Calculated properties

crystal, symmetry, system, method, remark, result
a-InGaZnO (In:Ga:Zn = 2:2:1), -, "In atom (bonded to 6 O; to 5 O without the defect; 2.90 Å from the defect) at interstitial H (charge -1; as a hydroxyl; nearest metals Zn at 2.4 Å, Zn at 2.5 Å, In at 2.8 Å, In at 2.9 Å and In at 2.9 Å)", LAK on r2SCAN geometries, "such values missed their lab check, which had only other elements; a learned potential made the glass; metals trap two of the electrons, and in HSE06 such forms are almost never as stable as charge +1; includes a lasting rearrangement of the glass", indium-115 quadrupolar coupling C_Q -188 MHz
an adlayer of atomic Br on N-terminated ε-TaN(10-11), -, 1.12 nm² cell, r2SCAN+rVV10//rev-vdW-DF2, not checked against measurements, "average formation energy per adsorbate at a coverage of 7.1 nm⁻², relative to gas-phase Br₂ -2.61 eV; average formation energy per adsorbate at a coverage of 8.0 nm⁻², relative to gas-phase Br₂ -2.36 eV"
aqueous-phase silicon–nitrogen bond scission by HF in silicon oxynitride modeled as the Si(NHSiH₃)(OSiH₃)(OH)-NHSiH₃ cluster, -, "3 extra explicit H2O, [etchant] = 1 M, associative pathway", B3LYP-D4/C-PCM, this method missed its lab check; ωB97M-V's Si-N barriers are far below those from measured etch rates, ΔG at 25 °C from the lower to the upper of the two points defining the ωB97M-V barrier 50.7 kJ/mol
NiSi, Pnma, Nb on Si's site, GGA-PBEsol, not checked against measurements, "formation energy relative to the most stable Nb site in the extreme Ni-rich limit, where a native defect has zero formation energy 0.00 eV; formation energy relative to the most stable Nb site in the extreme Si-rich limit, where a native defect has zero formation energy 2.85 eV; E_f − E_f,min for Nb sites at mid-range chemical potentials 0.78 eV"
Si at the coincidence interface of Ru(0001) with N-terminated TiN(111), -, "one solute atom per 1.01 nm², matched at 16:13 surface cells, rotated by 13.9°, TiN strained by 0.3% and 0.3%", RPBE, "not checked against measurements; an idealized interface, with no sites tried inside the TiN", "E_seg at the most favorable segregation site, relative to a substitutional site in bulk Ru (negative if bound) -0.54 eV"
reaction acac* → CH3C(CH)O* + CH3CO* on Ir(111), -, acac: acetylacetonate, rev-vdW-DF2, -, "transition-state C–C bond length for the bond being broken 2.10 Å; absolute value of the transition-state imaginary frequency, frozen slab 380 cm⁻¹; transition-state net Bader charge of the adsorbate -0.65 e; ΔZPE‡ (forward) -0.04 eV"
elementary step CCC* → C2* + C* on Al₃Ta(110) with Al termination, -, -, r2SCAN+rVV10//rev-vdW-DF2, not checked against measurements, Δ_rE for separately adsorbed species 2.41 eV
aluminum antimonide, F4̄3m, "Zn_{Al}, Δμ_i = 0 for all elements, relative to the elemental phases", rev-vdW-DF2 with HSE06 band edges, not checked against measurements, "E_form (E_F at midgap) 0.26 eV; energetically most favorable charge state, Fermi level halfway between VBM and CBM -1 e"
gas-phase dissociative electron attachment e⁻ + SiCl3(NEt2) → SiCl3⁻ + NEt2, -, -, ωB97M-V//ωB97X-D3(BJ), not checked against measurements, thermodynamic threshold (T = 0 K) 1.19 eV
a-SiO₂ (4.1 OH/nm²), -, "Mo(CO)6 adsorbed on a full inhibitor layer of (dimethylamino)trimethylsilane (bound by SiMe3(NMe2) + H* → SiC3H9* + C2H7N; 2.8 per nm²), less one molecule per cell,, supercell area of 1.45 nm²", HSE06-D3(BJ)//r2SCAN+rVV10, not checked against measurements; one patch of a glass that a learned potential made; the slab has a lower form, "adsorption energy of the intact molecule, negative when bound -0.69 eV"
gaseous GaMe2(GeH3), -, name: (germyl)dimethylgallium, r2SCAN-D4//ωB97X-D3(BJ), not checked against measurements, vertical ionization energy 8.80 eV; first adiabatic ionization energy 7.99 eV; adiabatic electron affinity (AEA) 0.57 eV; anion vertical detachment energy 1.33 eV
fluorinated bixbyite In₂O₃(111) with 3.4 F/nm², -, "reaction In* + F* + H(Me2amd)(g) → In(Me2amd)* + HF(g) (Me2amd = N,N'-dimethylacetamidinate) at a top In atom (originally bonded to 3 O and 3 F), cell area 1.78 nm²", rev-vdW-DF2//r2SCAN+rVV10, not checked against measurements; a state may be metastable, energy of reaction for ligand uptake 0.19 eV
"aqueous cleavage of the Zn-O bond of Zn(OH)(H2O)2-OIn(OH)2(H2O) (a cluster model of an oxide of In, Ga, Zn or Sn, such as IGZO or ITO) by HF with H3O⁺", -, "3 additional explicit water molecules, 1 M preassociated etchant, incoming ligand binds to the metal first", ωB97M-V/SMD//B3LYP-D4, "this method missed its lab check; the change with temperature is unreliable; the metal has fewer neighbors than in many solids, so may react far more easily than its film; the metal may hold too few waters; ωB97M-V's barriers on metals are below measured ones; forms with a further bridge, which can be much lower, were left out", Δ‡G at 80 °C (greatest increase from the reactants or any preceding local minimum) 39.3 kJ/mol; per-bond log10 TST rate (rate in s⁻¹) for 1 M preassociated etchant at T = 80 °C 7.1
"vacancy-compensated Lu-doped Pca2₁ HfO₂, Lu on 18.8% of cation sites and vacancies on 4.69% of O sites", -, "σ = 0, single SQS configuration, Hf₂₆Lu₆O₆₁", HSE06 on r2SCAN+rVV10 geometries, not checked against measurements; the polar phase is strongly distorted; a more distorted form of the stress-free polar phase is lower, calculated energy gap (counting any defect levels) 5.67 eV
InGaZnO₄ in a low-density amorphous state at 5.53 g/cm³, -, "O vacancy holding one H (charge 0; as H on metal; the missing O was bonded to 2 In, 1 Ga and 1 Zn; nearest metals Zn at 1.6 Å, In at 2.1 Å, In at 2.7 Å, Ga at 3.2 Å and Zn at 3.5 Å)", LAK on r2SCAN geometries, not checked against measurements; a learned potential made the glass; this form is never the stable one in HSE06, "root-mean-square width of the entire electron spin resonance spectrum arising from indium, gallium and hydrogen hyperfine interactions 549.1 mT; rms EPR linewidth ΔB_rms (whole pattern, In, Ga and H hyperfine structure, top-contributing nucleus left out) 28.6 mT; spin participation number divided by the number of atoms in the cell (N ≈ 170) 0.035"
"SiMe3(OMe) adsorbed on 4H-SiC(0001), with one OH on each top Si atom", -, "undissociated, 1.02 molecules/nm²", r2SCAN+rVV10, an idealized termination, sum of the net atomic Bader charges over the adsorbate 0.03 e; adsorption-induced vacuum level shift -0.44 eV
the reaction cyclo[C(CH2CH3)CH2CH2CH2CH2CH2]* → cyclo[C(CH2CH3)CH2CH2CH2CH2CH]* + H* on Mo(111), -, -, rev-vdW-DF2, this method missed its lab check, "forward barrier E_a,fwd, referenced to the adsorbed reactant 0.26 eV"
amorphous Ga-Zn oxide (Ga:Zn = 1:1), -, "Ga atom (neighbours O at 1.82, 1.86 and 1.88 Å; H at 1.57 Å; nearest metal Zn at 3.04 Å; 1.57 Å from the defect) at interstitial H (charge -1; as H on metal; nearest metals Ga at 1.6 Å, Ga at 2.2 Å, Ga at 3.0 Å, Zn at 3.1 Å and Zn at 3.3 Å)", HSE06 ΔSCF on r2SCAN geometries, "not checked against measurements; a learned potential made the glass; usually not the lowest form at this charge; without the cell's charged background, about 0.2 eV higher per unit of positive charge", "Ga 2p chemical shift in binding energy, referenced to the average of all Ga sites in the defect-free film -0.23 eV"
gas-phase reaction MoO2Br2 + SiH3NHSiH3 → MoO(N(SiH3)2)(OH)Br2, -, second reactant: a molecular model of an imide bridge; surface modeled: silicon nitride, CCSD(T)//ωB97X-D3(BJ), not checked against measurements, heat of reaction ΔH at 298 K 12.9 kJ/mol
germanium-I, -, "nearest-neighbor S_{Ge}–Hᵢ pair, at the measured lattice, charge +1, atom: Ge with 1 H at 1.53 Å and 3 Ge at 2.42 Å, 1.5 Å from the defect", HSE06 ΔSCF on r2SCAN geometries, such values missed their lab check; one k-point can split like atoms by about 0.3 eV, "E_B(Ge 2p) − E_B(Ge 2p, perfect crystal) -0.04 eV"
bare RuAl(110), -, "surface Ru atom (bonded to 6 Al and 4 Ru, and to Cl of the adsorbate; 0.1 Å above the adsorbate-free surface's top heavy atom; one of 2 alike) beside intact adsorbed SiCl4, coverage 1.00 per nm²", RPBE ΔSCF on r2SCAN+rVV10 geometries, "its lab check passed, but had no case like this; its calibration, in a metal, may not carry over; at best metastable, as a reacted form is lower", Ru 3d5/2 XPS peak position on a Fermi-referenced binding-energy scale calibrated with one measured line 278.69 eV
wurtzite gallium nitride, P6₃mc, "nearest-neighbor P_{N}–Fᵢ pair, charge +3, atom: Ga with 2 N at 1.83 to 1.85 Å and 1 P at 2.15 Å, 2.2 Å from the defect", r2SCAN ΔSCF, "such values missed their lab check, which had only other elements", "E_B(Ga 2p) − E_B(Ga 2p, perfect crystal) 1.70 eV; initial-state term of ΔE_B(Ga 2p) (defective minus perfect crystal) 2.10 eV; screening contribution to the Ga 2p binding-energy shift with respect to the pristine crystal -0.40 eV"
an extra Cu atom in amorphous Si2N2O, -, "charge +1, mean over cells", r²SCAN, a learned potential made the glass; the guest binds to a flaw of the glass in some cells, Bader atomic charge of Cu at the migration starting point 0.62 e; total magnetization at the starting point of the migration path 0 μ_B; nearest-neighbor distance of Cu in the initial state of migration 1.88 Å; strain energy of the amorphous host at the initial state of the hop 0.51 eV
the gas-phase reaction Al(CH3CH(CH3)O)(C2H5)2 → AlH(CH3CH(CH3)O)(C2H5) + C2H4, -, -, RPBE//PBE0-D3(BJ), the same calculation in ωB97M-V missed its lab check, ΔH_rxn at 298 K 96.4 kJ/mol
amorphous In-Ga oxide (In:Ga = 1:1), -, "In atom (neighbours O at 2.09, 2.14, 2.18, 2.19, 2.28 and 2.35 Å; nearest metal Ga at 3.02 Å; 5.27 Å from the defect) at an O vacancy (charge +1; the missing O was bonded to 3 In; nearest metals In at 2.0 Å, In at 2.1 Å, In at 2.5 Å, Ga at 3.4 Å and In at 3.4 Å)", HSE06 on r2SCAN geometries, a learned potential made the glass; this form is never the stable one in HSE06, s-projected atomic spin population (PAW sphere) 0.001 electrons; p-projected spin density integrated over the atomic PAW sphere 0.000 electrons; d spin density integrated over the atom's PAW sphere 0.000 electrons
SrTiO₃ perovskite, -, "(001) film clamped to the lattice of SrVO3, space group I4cm, pseudocubic axes a ≤ b, single domain at 0 K and fixed strain", r2SCAN+rVV10 with PBEsol's Born charges and ε∞, "this method missed its lab check; the cell is polar, so this may be a frozen ferroelectric's response; r2SCAN+rVV10 missed a lab check of how strain shifts anatase's soft mode; omits the quantum motion that keeps real SrTiO3 non-polar", electric-field-induced polarisation at 1 MV/cm along the softer of the two film-normal directions 6.47 μC/cm2; out-of-plane energy storage density at 1 MV/cm (softer polarity) 3.59 J/cm³
ScPdSn, P-62c, r2SCAN structure, r2SCAN + Boltzmann transport with a constant mean free path, not checked against measurements, "[ρ(B) − ρ(0)]/ρ(0) (orbital, B ⊥ J, mean of three axes, Bλ = 100 T nm) 2.8 %; [ρ(B) − ρ(0)]/ρ(0) (orbital, B ⊥ J, mean of three axes, Bλ = 1000 T nm) 65 %; ordinary (orbital) longitudinal magnetoresistance averaged over three axes at a field–mean-free-path product of 100 T nm 0.84 %; ordinary (orbital) longitudinal magnetoresistance averaged over three axes at a field–mean-free-path product of 1000 T nm 16 %"
monoclinic hafnia, -, "Taᵢ, charge -2, spin 1/2, about C1 symmetry, nucleus: Hf with 7 O at 2.04 to 2.28 Å, 3.5 Å from the atom with the most spin", r2SCAN on HSE06 geometries, this charge is never the stable one, spin density integrated over the atom's Voronoi cell 0.022 electrons
the gas-phase dissociative ionization e⁻ + SnH(SiH3) → SnH + SiH3⁺ + 2 e⁻, -, -, r2SCAN-D4//ωB97X-D3(BJ), not checked against measurements, thermodynamic threshold (T = 0 K) 10.39 eV
gas-phase dissociative electron attachment e⁻ + Ge(CH2Ph)Cl3 → Ge(CH2Ph)Cl2 + Cl⁻, -, -, B2GP-PLYP-D3(BJ)//ωB97X-D3(BJ), not checked against measurements, thermodynamic threshold (T = 0 K) 0.45 eV
adsorbate-free Si(100) with p(2×2) dimer buckling, -, "reaction PH3 → PH2* + H*, 1.18 nm² surface unit cell, gas-phase pressure of 10 Pa", transition-state theory on HSE06-D3(BJ)//r2SCAN+rVV10, r2SCAN+rVV10 missed its lab check on sticking probabilities; a lower path may exist, "Arrhenius activation energy of the reaction from the adsorbed state at 250 °C 0.42 eV; base-10 logarithm of the unimolecular rate constant from the adsorbed state in s⁻¹ at 250 °C 8.4; log10 k_r (reverse reaction, k_r in s⁻¹) at 250 °C 0.2; log10 of the forward turnover frequency in s⁻¹ at 250 °C, neglecting the reverse reaction 4.6"
gas-phase dissociation Ir(acac)(C2H4)⁻ → Ir(C2H4) + acac⁻, -, acac: acetylacetonato, ωB97M-V//ωB97X-D3(BJ), not checked against measurements, ΔE of dissociation at 0 K 2.19 eV